DFT results

r2SCAN+rVV10 with HSE06 band edges gives a gallium-on-mercury antisite defect (Ga<sub>Hg</sub>) in HgGa<sub>4</sub>As<sub>4</sub>Se in R3m, rhombohedral (defect formation energy minimized over growth conditions) a ΔE<sub>f</sub>(q = +1) with the Fermi energy at the VBM of -0.53 eV and a ΔE<sub>f</sub>(q = 0) with the Fermi energy at the VBM of 0.45 eV.

HSE06 gives Pr on Cd's site in CdGaSbS in R3m (remark: 4f levels left out) a (+/0) defect level above the top of the valence band of 0.90 eV and a donor ionization energy (+/0) of 0.01 eV.

HSE06 predicts that a hydrogen interstitial defect (H<sub>i</sub>) in Zn<sub>2</sub>P<sub>2</sub>S<sub>6</sub> (zinc hexathiohypodiphosphate) in C2/m, monoclinic has a (+/-) defect level above the top of the valence band of 1.72 eV and a (+/-) defect level below the bottom of the conduction band of 1.46 eV.

r2SCAN gives a (1 0 0) slab of L10 CoNi in P4/mmm, tetragonal (terminated by half a plane of Co, with Ni beneath) a γ<sub>surf</sub> of 2.7 J/m2.

r2SCAN+rVV10 with HSE06 band edges gives a selenium-on-arsenic antisite defect (Se<sub>As</sub>) in SrLaAsSe in R3m, rhombohedral (defect formation energy minimized over growth conditions) a formation energy for E<sub>F</sub> in the middle of the band gap of -0.43 eV.

r2SCAN with HSE06 band edges predicts that a titanium interstitial (Ti<sub>i</sub>) in tetragonal dimagnesium titanate (defect formation energy minimized over growth conditions) has a formation energy for E<sub>F</sub> in the middle of the band gap of -2.23 eV.

r2SCAN on a learned potential's paths predicts that magnesium vacancy diffusion in magnesium molybdenum nitride (MgMoN<sub>2</sub>) in P6<sub>3</sub>/mmc, hexagonal (ion charge: 2, path: the easiest) has a barrier height for migration of 2.17 eV.

r2SCAN+rVV10 with HSE06 band edges predicts that O on I's site in RhTe6I3 in R-3c (in equilibrium with the phases into which the crystal would decompose) (remark: further charges may be stable) has a ΔE<sub>f</sub>(q = +1) with the Fermi energy at the VBM of 1.98 eV, a ΔE<sub>f</sub>(q = 0) with the Fermi energy at the VBM of 1.56 eV and a ΔE<sub>f</sub>(q = -1) with the Fermi energy at the VBM of 1.95 eV.